- C3NaSn in #164: r2SCAN+rVV10 formation enthalpy -0.07 eV/atom
- LaNi2P2 in #139: r2SCAN meta-GGA formation enthalpy -1.06 eV/atom
- Li2Ti2O5 (lithium dititanate) in #37: DFT (PBE) formation enthalpy -2.76 eV/atom
- BiKP2Se6 in #4: r2SCAN+rVV10 formation enthalpy -0.49 eV/atom
- Bi4Nd3Pt3 in #220: r2SCAN meta-GGA formation enthalpy -0.96 eV/atom
- Au2O4TlV in #114: r2SCAN meta-GGA formation enthalpy -1.30 eV/atom
- Gd2Ni17 in #166: r2SCAN meta-GGA formation enthalpy -0.15 eV/atom
- Li4Ni3ScO8 in R-3m: r2SCAN meta-GGA formation enthalpy -1.93 eV/atom
- B4CuNi5 in #12: DFT (PBE) formation enthalpy -0.23 eV/atom
- BeF4Mn in #62: r2SCAN+U formation enthalpy -3.21 eV/atom
- IrOsSiY in #216: r2SCAN+rVV10 formation enthalpy -0.27 eV/atom
- NaAgAs2S4 in P1: r2SCAN meta-GGA formation enthalpy -0.42 eV/atom
- NiAs-type lanthanum monoiodide: r2SCAN+rVV10 formation enthalpy -1.29 eV/atom
- UNBr in P4/nmm: r2SCAN meta-GGA formation enthalpy -1.84 eV/atom
- UB in C2/m: r2SCAN meta-GGA formation enthalpy -0.38 eV/atom
- Li5SeBr3 in P3m1: DFT (PBE) formation enthalpy -1.45 eV/atom